First-principles data

Within HSE06 hybrid DFT, BaCa3O4 in Cmmm (at 6 GPa) is found to have a calculated smallest direct gap of 4.256 eV. ordered Nb0.5Ta0.5VC2 in C2/m was studied in DFT (PBEsol), where its density of states within about 0.2 eV of the Fermi level equals 0.421 states/eV per atom. Measurements on unstrained NbKO3 (amorphous) find a refractive index of 2.119 (barrier layer amorphised by He ion implantation, waveguide mode profiling). Within HISS, NbKO3 in Pm-3m (uniaxial strain ε = +0.5% along [001]) is found to have an onset of strong absorption (10 per μm) of 4.416 eV, a reflectance at 589 nm of 14.66 %, a refractive index at 589 nm of 2.241, an extinction coefficient at 589 nm of 0.000, a refractive index at 193 nm of 2.350 and an extinction coefficient at 193 nm of 1.333. CoFeV10 in I4/mmm was studied in DFT (PBEsol), where its net magnetic moment equals 0.02 μB per atom. C6N4 in P21/c (biaxially strained by +1.6% in the (010) plane) was studied in r²SCAN+D3(BJ), where its energy relative to the unstrained cell equals 0.108 meV/atom and its mean in-plane stress, positive in tension equals 0.261 GPa. Within HSE06 hybrid DFT, GaAlBSb3 in Cm is found to have a mean electron effective mass of 0.22 electron masses. GaPd3Ca2 in R-3m was studied in SevenNet-l3i5 (machine-learned potential), where its bulk modulus equals 84 GPa. Ni2CoFe4 in Fmm2 (biaxially strained by +1% in the (001) plane) was studied in HSE06 hybrid DFT, where its calculated band gap equals 0.00 eV. Sn3S4Te2 in P-3m1 was studied in TPSS, where its calculated band gap equals 0.00 eV. Within SevenNet-l3i5 (machine-learned potential), In3Na in Pm-3m is found to have a longitudinal speed of sound in a polycrystal of 2.219 km/s, a transverse speed of sound in a polycrystal of 0.757 km/s and an elastic Debye temperature of 86.07 K. Within PBEsol+DMFT, RhTi8 in I4/mmm is found to have a largest lasting moment of a d shell in the paramagnet of 0.349 μB, a largest instantaneous moment of a d shell of 1.707 μB and a mass enhancement of the quasiparticles of 1.266. Within PBEsol+DMFT, CoSnO3 in R-3 (-3% uniaxial strain along [0001]) is found to have a largest lasting moment of a d shell in the paramagnet of 2.884 μB and a largest instantaneous moment of a d shell of 2.906 μB.